When Ca3Bi2Ge3O12 (space group Ia-3d, cubic) is calculated with DD-r2SCANH with spin-orbit coupling, the smallest vertical gap relative to the band gap Eg, both from DD-r2SCANH is 0.00 eV. We ran DD-r2SCANH with spin-orbit coupling on Lu2WO6 (space group P2/c, monoclinic) and found that its smallest vertical gap relative to the band gap Eg, both from DD-r2SCANH is 0.00 eV. We ran DD-r2SCANH on BaEr2Te4 (space group Pnma, orthorhombic) (remark: 4f levels left out) and found that its smallest vertical gap relative to the band gap Eg, both from DD-r2SCANH is 0.00 eV. We ran DD-r2SCANH with spin-orbit coupling on Ba2GeAs2 (space group P2_1/c, monoclinic) and found that its smallest vertical gap relative to the band gap Eg, both from DD-r2SCANH is 0.24 eV. When monoclinic InTaO4 is calculated with DD-r2SCANH with spin-orbit coupling, the smallest vertical gap relative to the band gap Eg, both from DD-r2SCANH is 0.18 eV. We ran DD-r2SCANH with spin-orbit coupling on Ga8O5(BO4)(BO3)3 (space group Cm, monoclinic) and found that its smallest vertical gap relative to the band gap Eg, both from DD-r2SCANH is 0.02 eV. We ran DD-r2SCANH with spin-orbit coupling on orthorhombic Sr2Si (space group Pnma) and found that its smallest vertical gap relative to the band gap Eg, both from DD-r2SCANH is 0.00 eV. We ran DD-r2SCANH with spin-orbit coupling on BaV2O6 (space group C222, orthorhombic) and found that its smallest vertical gap relative to the band gap Eg, both from DD-r2SCANH is 0.06 eV.